First-principles data

r2SCAN+rVV10 predicts that single Rh atom on freestanding 1H-phase MoSe$_2$ monolayer with both Se atoms removed from each of two neighbouring columns (remark: this method missed its lab check) has an E$_{bind}$ at the most favourable binding site, free-atom reference, positive when bound of 5.42 eV, a saddle-point energy for permeation relative to the free atom of -5.05 eV, a formation energy at the most stable site, referenced to bulk Rh of 0.37 eV, a transition-state energy for passing through the sheet, relative to bulk Rh of 0.74 eV, an energy at the most stable site relative to an adatom on the pristine sheet of -2.72 eV and an energy at the through-sheet saddle point with respect to an adatom on the defect-free sheet of -2.36 eV. HSE06 on r2SCAN geometries gives an In atom (bonded to 6 O; 2.74 Å from the defect) at interstitial H (charge +1; as a hydroxyl; nearest metals Zn at 2.3 Å, In at 2.7 Å, In at 2.7 Å, In at 2.8 Å and Zn at 3.0 Å) in InGaZnO$_4$ (amorphous, quench rate = 3 K/ps) (remark: such values missed their lab check, which had only other elements; a learned potential made the glass) an indium-115 quadrupolar coupling C_Q of 131 MHz. HSE06//r2SCAN+rVV10 gives the reaction HBr(g) → Br(surface) + 1/2 H2(g) on initially bare Si0.5Ge0.5(100), with buckled dimers (p(2×2)), after adsorbing 9.8 Br per nm² (1.23 nm² surface cell) (remark: r2SCAN+rVV10 missed its lab check on metals; a rebuilt layer, which a real surface needn't reach; one random arrangement of the alloy) an avg. reaction energy, zero to current coverage of -0.94 eV. DFT (LDA) gives polar orthorhombic (Pca21) Hf$_{0.5}$Zr$_{0.5}$O$_2$ with Nb on 12.5% of the cation sites and N on 6.25% of the anion sites (fully relaxed Hf$_{14}$Zr$_{14}$Nb$_4$O$_{60}$N$_4$ supercell, one special quasi-random structure) a ⟨ε^S⟩, static relative permittivity of 25.1, an ε$_{aa}$(0) at fixed strain, a being the long axis of 22.1, a κ along b (static, fixed strain) of 27.2 and a clamped static relative permittivity along the polar axis c of 25.9. DFT-r2SCAN predicts that AlN, layered hexagonal, buckling suppressed by constraint, Gd dopant on 8.33% of cation sites (on a wurtzite-phase (0001) template at -2% epitaxial strain, single quasirandom Al$_{44}$Gd$_4$N$_{48}$ supercell) (remark: not checked against measurements) has an a lattice parameter of 3.109 angstrom and a lattice parameter c of 4.810 angstrom. rev-vdW-DF2 gives COOH adsorbate on the silicon-terminated (112) face of tetragonal-phase WSi$_2$ (remark: this method missed its lab check) a ΔE$_{form}$ with H$_2$O, CH$_4$ and H$_2$ gases as the energy reference of 1.29 eV. ωB97M-V//ωB97X-D3(BJ) gives the dissociative (e,2e) ionization of gas-phase Mo(CO)5(PF3) to CO⁺ and neutral Mo(CO)4(PF3) (remark: not checked against measurements) a thermodynamic threshold (T = 0 K) of 15.83 eV. transition-state theory on rev-vdW-DF2//r2SCAN+rVV10 gives the reaction [C5H14NSi]* + TaCl5 → Cl* + [C5H14NSi]TaCl4* at a full inhibitor layer of (dimethylamino)trimethylsilane (bound by SiMe3(NMe2) → SiC5H14N* + ½ H2; 2.0 per nm²) on bare W(110) (1.48 nm² cell, gas at 10 Pa) (remark: not checked against measurements; an unconfirmed saddle; its electronic state is in doubt; other bonds change too; the product can fall back, so it assumes a further step that takes 1 s; with estimated vibrations) a common logarithm of the net per-site reaction rate in s⁻¹ at 250 °C, competition from other reactions ignored of -3.5, a common logarithm of the net per-site reaction rate in s⁻¹ at 400 °C, competition from other reactions ignored of -3.1 and a common logarithm of the net per-site reaction rate in s⁻¹ at 550 °C, competition from other reactions ignored of -4.5. detailed balance with unit sticking on r2SCAN+rVV10//rev-vdW-DF2 predicts that RuCl2(CO)3_ads on ruthenium (0001) (remark: the same calculation in rev-vdW-DF2 missed its lab check on binding energies; some starts fell apart, so it may be short-lived) has a log10 of the rate constant for desorption in s⁻¹ at 200 °C of -39.2, a log10 of the rate constant for desorption in s⁻¹ at 300 °C of -29.3 and a log10 of the rate constant for desorption in s⁻¹ at 400 °C of -22.4. r2SCAN+rVV10 predicts that a 180° domain wall on the (010) plane of Pca2_1 ZrO$_2$ (with the tetragonal pattern kept and the polar layers in register) has a mean Zr bond length inside a domain of 2.160 angstrom, an average bond length of Zr at the domain wall of 2.240 angstrom and a Zr mean bond length (moving domain wall, transition state) of 2.183 angstrom. transition-state theory on ωB97M-V//r2SCAN+rVV10 predicts that the reaction BuSH → SBu* + H* (by S-H scission, opening one of the surface's Si-O bonds; BuSH = butanethiol) on methylated amorphous SiO$_2$ as a model for SiOCH, with 2.8 Si–CH$_3$ nm⁻² and 1.4 OH nm⁻² (A = 1.45 nm², P = 10 Pa) (remark: r2SCAN+rVV10 missed its lab check on sticking probabilities; one patch of a glass that a learned potential made; the slab may have a lower form) has an activation energy for reaction out of the adsorbed state from the Arrhenius equation at 250 °C of 1.54 eV, a common logarithm of the forward reaction rate coefficient (per second, from the adsorbed state) at 250 °C of -3.2, a log10 of the backward rate constant (s⁻¹) at 250 °C of 1.8 and a log10 of the forward rate per site in s⁻¹ at 250 °C, ignoring the reverse reaction of -9.4. r2SCAN+rVV10 gives the reaction O-H* + Hf(MeCp)2Me(OMe) → O-Hf(MeCp)2(OMe)* + CH4 (Hf(MeCp)2Me(OMe) = methoxo(methyl)bis(methylcyclopentadienyl)hafnium) at a full inhibitor layer of acetylacetone (enol) (bound by Hacac + OH* → C5H7O2* + H2O; 3.3 per nm²), less one molecule per cell, on a-HfO$_2$ with an OH site density of 6.7 sites/nm² (1.19 nm² supercell) (remark: not checked against measurements; one patch of a glass that a learned potential made) a reaction energy to the adsorbed products, relative to the separated reactants of -0.99 eV. ωB97X-D3(BJ) gives gaseous SbHF2 (name: difluorohydridoantimony) a ZPVE of 0.300 eV. r2SCAN ΔSCF predicts that a Cd substitutional in Si (charge -2, atom: Si with 3 Si at 2.32 Å and 1 Cd at 2.48 Å, 2.5 Å from the defect) (remark: such values missed their lab check; one k-point can split like atoms by about 0.3 eV; the frozen core may make Si's shifts 10 to 20% too large) has a ΔBE(Si 2p) vs. defect-free bulk of -1.36 eV, a Si 2p BE shift due to initial-state effects, relative to the perfect lattice of -1.31 eV and a screening contribution to the Si 2p binding-energy shift with respect to the pristine crystal of -0.05 eV. HSE06-D3(BJ)//r2SCAN+rVV10 predicts that Mo(CO)6 adsorbed on a full inhibitor layer of acetylacetone (enol) (bound by Hacac + NH2* → C5H7O2* + NH3; 3.4 per nm²) on a-Si$_3$N$_4$ slab terminated by NH$_2$ (4.3 nm⁻²) and NH (4.3 nm⁻²) (1.16 nm² supercell) (remark: not checked against measurements; one patch of a glass that a learned potential made; the slab has a lower form) has a molecular adsorption energy (negative if bound) of -0.50 eV. optB88-vdW//rev-vdW-DF2 gives the reaction BH2Br* → BHBr* + H* on Mo(110) (remark: not checked against measurements) a Δ$_r$E for separately adsorbed species of 0.02 eV.